1. amorphous ternary oxide containing indium and gallium in a mole ratio of 1 to 1, defect-free: LAK ΔSCF on r2SCAN geometries (remark: such values missed their lab check; a learned potential made the glass) shift in the mean O 1s − Ga 2p binding-energy difference vs. crystalline β-Ga2O3, averaged over 8 quenched samples -0.30 eV, shift in the mean O 1s − Ga 2p binding-energy difference vs. crystalline β-Ga2O3, minimum over 8 quenched samples -0.40 eV, shift in mean EB(O 1s) − EB(Ga 2p) with respect to crystalline β-Ga2O3, largest of 8 quenched samples -0.17 eV, 1σ spread of the change in the mean binding energy difference (O 1s − Ga 2p) across 8 quenched samples 0.08 eV, shift in mean EB(O 1s) − EB(In 3d) with respect to crystalline In2O3, mean over 8 quenched samples 0.10 eV, change in the mean O 1s − In 3d binding-energy difference relative to crystalline In2O3, lowest of 8 quenched samples 0.01 eV
2. amorphous In-Ga-Zn oxide (In:Ga:Zn = 5:1:3), defect-free: HSE06 ΔSCF on r2SCAN geometries (remark: such values missed their lab check; a learned potential made the glass) shift in the mean O 1s − Ga 2p binding-energy difference vs. crystalline β-Ga2O3, averaged over 6 quenched samples -0.39 eV, shift in the mean O 1s − Ga 2p binding-energy difference vs. crystalline β-Ga2O3, minimum over 6 quenched samples -0.62 eV, shift in mean EB(O 1s) − EB(Ga 2p) with respect to crystalline β-Ga2O3, largest of 6 quenched samples -0.25 eV, 1σ spread of the change in the mean binding energy difference (O 1s − Ga 2p) across 6 quenched samples 0.13 eV, shift in mean EB(O 1s) − EB(In 3d) with respect to crystalline In2O3, mean over 6 quenched samples -0.02 eV, change in the mean O 1s − In 3d binding-energy difference relative to crystalline In2O3, lowest of 6 quenched samples -0.09 eV